Calculated properties

vdW-DF-cx gives the (10-10) face of Pb2CdSTe2 (space group P-3m1, No. 164) (11.3-Å-thick slab) (remark: doubtful: it includes the strain energy of another functional's geometry) a surface energy per unit area of 0.57 J/m2.

hybrid DFT (HSE06) gives the (11-20) face of In2Ga2PSb3 (space group R-3m, No. 166) (4.0-Å-thick slab) (remark: doubtful: it includes the strain energy of another functional's geometry) a surface energy per unit area of 0.19 J/m2.

DFT (PBEsol) gives the (100) face of ordered InP0.25As0.75 (space group Pmn21, No. 31) (10.7-Å-thick slab) a surface energy per unit area of 0.61 J/m2.

rev-vdW-DF2 gives the (100) face of CaRhBi2 (space group P4/nmm, No. 129) (9.0-Å-thick slab) (remark: doubtful: it includes the strain energy of another functional's geometry) a surface energy per unit area of 0.60 J/m2.

hybrid DFT (HSE06) predicts that the (11-20) surface of Ba2PtCu (space group R3m) (4.4 Å film) (remark: doubtful: it includes the strain energy of another functional's geometry) has a surface energy per unit area of 0.49 J/m2.

hybrid DFT (HSE06) predicts that the (110) face of Ta5Mo4Co (space group P4/mmm, No. 123) (9.0-Å-thick slab) (remark: doubtful: it includes the strain energy of another functional's geometry) has a surface energy per unit area of 2.85 J/m2.

hybrid DFT (HSE06) gives the (110) surface of TiNb3 (space group Fm-3m) (4.6 Å film) (remark: doubtful: it includes the strain energy of another functional's geometry) a surface energy per unit area of 2.12 J/m2.

MACE-MPA-0 (machine-learned potential) predicts that the (11-20) face of RbY2TlS4 (space group P-6m2, No. 187) (6.0-Å-thick slab) has a surface energy per unit area of 0.66 J/m2.